Simulation summary

* 4H-SiC/a-Al0.7Y0.3O0.91N0.39 interface: r2SCAN with hybrid band edges (remark: a learned potential made the glass; this method failed a lab check: barrier for electrons) conduction band discontinuity (Al0.7Y0.3O0.91N0.39 minus 4H-SiC) 0.515 eV